Calculated properties

InAl$_{2}$BN$_{4}$ (space group Cm, monoclinic) by r2SCAN -> calculated E$_{g}$ (direct) 2.203 eV
Al$_{2}$Au (space group I4/mcm, tetragonal), under biaxial strain of +1.5% in the (110) plane by PBE -> electronic DOS in a window of about ±0.2 eV centered on the Fermi energy 0.360 states/eV per atom